ωB97M-V//ωB97X-D3(BJ) run on dissociation of HfBr2⁻ into HfBr and Br⁻ in the gas phase (remark: not checked against measurements) finished: dissociation energy at 0 K = 2.64 eV
binary-encounter-Bethe (BEB) theory on Hartree-Fock orbitals with an ωB97M-V threshold run on gaseous RhCp(PF3), name: (cyclopentadienyl)(trifluorophosphine)rhodium (remark: not checked against measurements; Hartree-Fock's electronic state may differ from DFT's; a ground state's spin is unsure) finished: electron-impact ionization rate coefficient (Maxwellian electrons, kT = 2 eV) = 9.9e-16 m³/s, electron-impact ionization rate coefficient (Maxwellian electrons, kT = 3 eV) = 5.5e-15 m³/s, electron-impact ionization rate coefficient (Maxwellian electrons, kT = 5 eV) = 2.9e-14 m³/s, electron-impact ionization rate coefficient (Maxwellian electrons, kT = 10 eV) = 1.4e-13 m³/s
harmonic transition-state theory on optB88-vdW//rev-vdW-DF2 run on the reaction cyclo[CCH2CH(O)CHCHCH]* → cyclo[CCHCH(O)CHCHCH]* + H* on Mo(110) (remark: the same calculation in rev-vdW-DF2 missed its lab check on barriers) finished: log10 of the forward rate constant in s⁻¹ (200 °C) = 8.8, log10 of the forward rate constant in s⁻¹ (300 °C) = 9.6, log10 of the forward rate constant in s⁻¹ (400 °C) = 10.2, log10 of the backward rate constant in s⁻¹ (300 °C, per site at unit coverages) = 6.2
r2SCAN + T-matrix and Boltzmann transport run on diamond cubic silicon in Fd-3m, substitutional fluorine dopant (F_Si), charge 0, spin moment 1 μ_B, F off-site after relaxation, vacancy–interstitial-like geometry (remark: this method missed its lab check; leaves out scattering by the defect's spin or reorientation; rough, as it's largely extrapolated to long waves; rough, as its spin state depends on the k-points; rough, as an atom is too loosely held to be harmonic) finished: lattice thermal conductivity at 300 K (1e21 defects/cm³) = 14.9 W/(m K)
HSE06 run on wurtzite zinc oxide, tin at the zinc position (Sn_Zn), charge +1, spin 1/2, about C3v symmetry, nucleus: O with 1 Sn at 2.02 Å and 3 Zn at 2.04 Å, 2.02 Å from the atom with the most spin, mean of 4 alike (remark: probably depends on the cell's size) finished: isotropic ¹⁷O hyperfine coupling a = -138 MHz, axial ¹⁷O hyperfine coupling b (A∥ = a + 2b) = -9.44 MHz, quadrupole coupling eQVzz/h of ¹⁷O = -2.73 MHz, field-gradient asymmetry η = 0.09, net spin on the atom (in its Voronoi cell) = 0.075 electrons, net s spin on the atom (in its PAW sphere) = 0.015 electrons
GGA-PBEsol run on LaNiPO in P4/nmm, r2SCAN structure finished: ballistic conductance per area (across the (001) plane) = 0.0399 ×10¹⁵ S/m², ballistic conductance per area (across the (100) plane) = 0.589 ×10¹⁵ S/m², ballistic conductance per area (across the (110) plane) = 0.550 ×10¹⁵ S/m², ballistic conductance per area (across the (101) plane) = 0.529 ×10¹⁵ S/m², ballistic conductance per area (across the (111) plane) = 0.521 ×10¹⁵ S/m²
B2GP-PLYP-D3(BJ)//ωB97X-D3(BJ) run on dissociative electron attachment to gas-phase HfF2Cl yielding Cl⁻ and HfF2 (remark: not checked against measurements; the spin-orbit correction may lower a closed shell slightly too much) finished: thermochemical threshold energy at 0 K = 1.59 eV
HSE06 ΔSCF on r2SCAN+rVV10 geometries run on clean (10-10) surface of AlN, C atom (in CH3O; bonded to 3 H and O) of reacted MeOH (split into CH3O (on Al) and H (on N)), adsorbate coverage of 1.08 per nm² (remark: not checked against measurements; other products may be lower) finished: core-level C 1s binding-energy shift (relative to C bonded to 3 H and O in gaseous MeOH) = -2.12 eV
ωB97M-V/SMD//B3LYP-D4 run on Si-Br cleavage by OH⁻(aq) in SiH3-Br, 3 extra explicit H2O, [etchant] = 1 M, direct route, no adduct (remark: this method missed its lab check) finished: electronic energy of the reactant complex relative to the separated reactants = -16.6 kJ/mol, electronic energy of the product complex relative to the separated reactants = -173.2 kJ/mol
transition-state theory on optB88-vdW//r2SCAN+rVV10 run on a-SiO2 with an OH site density of 4.1 sites/nm², reaction [C2H2N3]* + Mo(CO)6 → [C2H2N3]Mo(CO)5* + CO at a full inhibitor layer of 1,2,4-triazole (bound by triazole + OH* → C2H2N3* + H2O; 3.4 per nm²), less one molecule per cell,, 1.45 nm² surface unit cell, gas-phase pressure of 10 Pa (remark: not checked against measurements; one patch of a glass that a learned potential made; the slab has a lower form; with estimated vibrations) finished: Arrhenius activation energy of desorption of the gaseous product (250 °C) = 0.32 eV, log10 of the rate constant of desorption of the gaseous product in s⁻¹ (250 °C) = 10.4
transition-state theory on optB88-vdW//r2SCAN+rVV10 run on amorphous Ta2O5 with 4.7 OH per nm², reaction [C2H3O2]H* + Ru(EtCp)2 → [C2H3O2]Ru(EtCp)* + EtCpH (Ru(EtCp)2 = bis(ethylcyclopentadienyl)ruthenium) at a full inhibitor layer of acetic acid (bound by AcOH + OH* → C2H3O2* + H2O; 3.9 per nm²), less one molecule per cell,, 1.27 nm² cell, gas at 10 Pa (remark: not checked against measurements; from a constrained structure, not a true saddle; one patch of a glass that a learned potential made; the slab has a lower form; with estimated vibrations) finished: log10 of the net rate per site in s⁻¹, ignoring competing reactions (150 °C) = -15.3, log10 of the net rate per site in s⁻¹, ignoring competing reactions (250 °C) = -10.1, log10 of the net rate per site in s⁻¹, ignoring competing reactions (350 °C) = -7.9
r2SCAN+rVV10 run on Sr in place of Hf paired with a vacancy of O at the 180° domain wall on (010) in polar orthorhombic (Pca21) Hf0.5Zr0.5O2, with the tetragonal pattern kept and the polar layers in register, cations ordered in planes that alternate along c, charge 0, defect at (0, 0, 0) and (0.25, -0.25, 0.25) of the non-polar parent's cell, 3-fold O site, one defect per 53 Å² of wall (remark: the defect changes its form as the wall passes) finished: shortest bond of Sr (at its best place at the wall) = 2.36 Å, Bader charge of Sr (at its best place at the wall) = 1.60 e, shortest bond of Sr (in its preferred domain) = 2.38 Å, Bader charge of Sr (in its preferred domain) = 1.59 e
r²SCAN run on H at an interstitial site in amorphous In-Ga oxide (In:Ga = 1:1 at. ratio), N = 180 atoms, sample 7 (remark: a learned potential made the glass; not checked against measurements) finished: mean energy over all O sites, relative to the most stable form found (charge +1) = 1.19 eV, standard deviation of the energy over all O sites (charge +1) = 0.43 eV
transition-state theory on optB88-vdW//r2SCAN+rVV10 run on clean tungsten (110) surface, tricarbonyl(trimethylenemethane)ruthenium adsorbed on a full inhibitor layer of butanal (bound by butanal → C4H7O* + ½ H2; 4.0 per nm²), less one molecule per cell,, 1.48 nm² supercell (remark: not checked against measurements; it binds more strongly between the inhibitors; with estimated vibrations) finished: Arrhenius activation energy of molecular desorption (250 °C) = 1.21 eV, log10 of the rate constant of molecular desorption in s⁻¹ (150 °C) = 6.3, log10 of the rate constant of molecular desorption in s⁻¹ (250 °C) = 9.1, log10 of the rate constant of molecular desorption in s⁻¹ (350 °C) = 11.0
rev-vdW-DF2//r2SCAN+rVV10 run on clean platinum (111) surface, reaction SiMe3(NMe2) → SiMe3* + NMe2* (SiMe3(NMe2) = (dimethylamino)trimethylsilane), 1.07 nm² supercell (remark: not checked against measurements; its electronic state is in doubt) finished: reaction energy (from the separated reactants to the adsorbed products, with the surface annealed) = -1.42 eV
HSE06 run on polar orthorhombic (Pca21) HfO2 with Fe on 6.25% of the cation sites and compensating vacancies on 1.56% of the O sites, stress-free, one quasi-random Hf30Fe2O63 cell, single domain, axis 1 the long one and 3 along the polarization as counted from fluorite (remark: not checked against measurements) finished: elastic constant C44 = 86 GPa, elastic constant C55 = 74 GPa, elastic constant C66 = 118 GPa